Task: estimate the GGA-PBEsol result for Co diffusion along the Σ11 (113)[11̄0] symmetric tilt grain boundary in fcc Cu (remark: the same calculation in r2SCAN missed its lab check).
Answer: Co_Cu–V_Cu pair migration barrier along [11̄0] 0.53 eV, Co_Cu–V_Cu pair migration barrier along [332̄] 0.90 eV, cobalt interstitial or interstitialcy migration barrier in the [11̄0] direction 0.71 eV and cobalt interstitial or interstitialcy migration barrier in the [332̄] direction 0.77 eV